{"compound": "surface reaction SiF4* → SiF3* + F* on CsCl-type RuSi (110), Ru/Si-terminated, carrying 12.3 F per nm² beforehand", "system": "supercell area of 0.97 nm²", "method": "optB88-vdW//rev-vdW-DF2", "remark": "the same calculation in rev-vdW-DF2 missed its lab check on clean surfaces' barriers; the layer has a lower arrangement that the search missed; the surface itself rearranges; counts from the reactant's rearranged layer; may include a further rebuilding of the surface; it binds differently on the clean surface", "transition-state destabilisation relative to the clean surface, both energies referenced to the gas (positive = less stable) [eV]": 1.13}
{"compound": "reaction Al(C2H5)3* → Al(C2H5)2* + C2H5* on Al-terminated γ-TiAl(110) precovered with 6.6 I per nm²", "system": "supercell area of 1.37 nm²", "method": "r2SCAN+rVV10//rev-vdW-DF2", "remark": "the same calculation in rev-vdW-DF2 missed its lab check on clean surfaces' barriers; the surface itself rearranges; may include a further rebuilding of the surface; only an estimate, as no saddle converged; the slab's lower magnetic state isn't used; it binds differently on the clean surface", "transition-state destabilisation relative to the clean surface, both energies referenced to the gas (positive = less stable) [eV]": 2.03}